rhombohedral Bi<sub>2</sub>Se<sub>3</sub> (space group No. 166), N in an interstitial position by r2SCAN+rVV10 → d<sub>min</sub>(N–Se), q = +2 1.75 Å